DFT results

| compound | functional | minimum bond length from adsorbed-species carbon to surface ruthenium [Å] | minimum bond length from adsorbed-species hydrogen to surface ruthenium [Å] | minimum bond length from adsorbed-species nitrogen to surface ruthenium [Å] | C-H bond length of the adsorbed species [Å] | C–C bond length in the adsorbate [Å] | r_max(C–N), adsorbate-internal bonds [Å] |
|---|---|---|---|---|---|---|---|
| CH₃NHCHCH₂ adsorbate on Ru(0001) | rev-vdW-DF2 | 2.15 | 1.96 | 2.19 | 1.15 | 1.45 | 1.48 |